Computed values

clean Si(001)-2×1, reaction GeH3SiH3(g) → GeH2SiH3* + H* (dissociative adsorption) at neighbouring atoms of two dimers in one row (bare Si and bare Si), 2.36 nm² cell; r2SCAN+rVV10; d_Ge–Si (newly formed bond, final state): 2.38 Å; d_H–Si (newly formed bond, final state): 1.50 Å